Simulation summary

| formula | space group | system | functional | remark | highest Γ-point phonon frequency [1/cm] |
|---|---|---|---|---|---|
| MgGeN₂ | R3̄m, rhombohedral | -1.6% uniaxial strain along [0001] | GGA-PBE | without LO-TO splitting | 662 |
| GaSe | - | 2D sheet, -0.5% uniaxial strain along a shortest lattice vector | GGA-PBE | without LO-TO splitting | 295 |